Task: estimate the r²SCAN result for KZr2Te3 (P-6m2).
Answer: formation energy -1.1 eV/atom

Task: estimate the HSE06+D3 result for CuI (P3̄m1, #164).
Answer: formation energy -0.3 eV/atom
In experiments on CuI (marshite, F-43m), the formation enthalpy is -67.8 kJ/mol (298 K).

Task: estimate the r²SCAN result for LiMgPdAl (P4/nmm, #129).
Answer: formation energy -0.6 eV/atom

Task: estimate the GGA-PBEsol result for Tc₂Pt₃B₂ (P3̄m1, #164).
Answer: formation energy -0.3 eV/atom

Q: What does r²SCAN give for RbNa₂BN₂ (Immm, #71)?
A: The formation energy is -0.5 eV/atom.

Task: estimate the BEEF-vdW result for PbInI₃ (Cmcm, #63).
Answer: formation energy -0.6 eV/atom

Task: estimate the HSE06+D3 result for ScSeBr (P2₁/m, #11).
Answer: formation energy -1.9 eV/atom

Q: What does r²SCAN give for Cs2AlH5 (I4mm)?
A: The formation energy is -0.3 eV/atom.

Task: estimate the r²SCAN result for Ru₂VGa (Fm3̄m, #225).
Answer: formation energy -0.6 eV/atom

Task: estimate the r²SCAN result for Sn2WO5 (P212121) (no spin).
Answer: formation energy -1.8 eV/atom

Task: estimate the r²SCAN result for KAlF₄ (Amm2, #38).
Answer: formation energy -3.6 eV/atom

Q: What does r2SCAN+D4 give for HfSeS (P3m1, #156)?
A: The formation energy is -1.7 eV/atom.

Task: estimate the r²SCAN result for NaAsS₂ (Cc, #9).
Answer: formation energy -0.7 eV/atom

Q: What does r²SCAN give for YRh₃Zn₂ (P6/mmm, #191)?
A: The formation energy is -0.5 eV/atom.

Q: What does r2SCAN+rVV10 give for Sr3Sc2O5I2 (Cmcm)?
A: The formation energy is -3.2 eV/atom.

Task: estimate the r²SCAN result for Pd5SnSi (P4/mmm).
Answer: formation energy -0.6 eV/atom